DFT results

- oxygen interstitial in a-InGaZnO4, peroxide site, bond lengths at q = 0: O–In 2.16 and 2.40 Å on one end, O–Ga 1.86 Å and O–In 2.24 Å on the other, E_F = E_C, μ_O = ½E(O2): HSE06 hybrid DFT (remark: a learned potential made the glass; not checked against measurements, and a related check on crystals missed; a single hole may be bound too weakly; one site in one model) formation energy (charge -1) 0.07 eV
- CCOH on Ru(0001): r2SCAN+rVV10//rev-vdW-DF2 (remark: the same calculation in rev-vdW-DF2 missed its lab check) formation energy (against CH4(g), H2O(g) and H2(g)) 2.69 eV
- Mo(110)-adsorbed Mo((CH3)3CN)Cl2: optB88-vdW//rev-vdW-DF2 (remark: the same calculation in rev-vdW-DF2 missed its lab check; a bond is so stretched that an adsorbate may be little more than its pieces; some starts fell apart, so it may be short-lived) formation energy (against Mo(s), CH4(g), NH3(g), HCl(g) and H2(g)) -1.58 eV
- C* on Rh(111) with 6.0 pre-adsorbed CO* per nm², in-plane cell area 1.01 nm²: optB88-vdW//rev-vdW-DF2 (remark: the same calculation in rev-vdW-DF2 missed its lab check on clean surfaces) formation energy (against CH4(g) and H2(g)) 1.72 eV, change in adsorption energy from the clean surface (positive if weaker) 0.25 eV
- MoH2Cp adsorbed on Mo/Si-terminated tetragonal MoSi2(110): r2SCAN+rVV10//rev-vdW-DF2 (remark: the same calculation in rev-vdW-DF2 missed its lab check) formation energy (against Mo(s), CH4(g) and H2(g)) 4.36 eV
- adsorbed Si atom on Ir(111): rev-vdW-DF2 (remark: this method missed its lab check) formation energy (against SiH4(g) and H2(g)) -1.61 eV